Calculated properties

Y-Ru-Cd compound Y3Ru2Cd (P4/mmm)
functional: the RPA on formation and cohesion (on r2SCAN's orbitals)
cohesive energy in the random-phase approximation: 4.86 eV/atom
RPA formation energy: -0.36 eV/atom

γ-C2S (Pnma)
functional: the RPA on formation and cohesion (on r2SCAN's orbitals)
cohesive energy in the random-phase approximation: 5.84 eV/atom
RPA formation energy: -3.35 eV/atom
experiment: formation enthalpy = -2253 kJ/mol (γ, 298 K)

copper aluminum tin selenide CuAlSnSe4 (I-4)
functional: the RPA on formation and cohesion (on r2SCAN's orbitals)
cohesive energy in the random-phase approximation: 3.42 eV/atom

lithium tin fluoride LiSnF5 (C2/c)
functional: the RPA on formation and cohesion (on r2SCAN's orbitals)
cohesive energy in the random-phase approximation: 3.97 eV/atom